{"formula": "CaPbTe2", "sg": "No. 123", "xc": "PET-MAD-S 1.6 (machine-learned potential)", "bulk modulus B0 [GPa]": 41}
{"formula": "Cr3W6Ta2", "sg": "No. 12", "xc": "PET-OMat-S (machine-learned potential)", "bulk modulus B0 [GPa]": 252}
{"formula": "Fe3PbTe2", "sg": "No. 194", "xc": "rVV10", "bulk modulus B0 [GPa]": 45}
{"formula": "RbLi2LaCl6", "sg": "R-3", "xc": "SevenNet-l3i5 (machine-learned potential)", "bulk modulus B0 [GPa]": 13}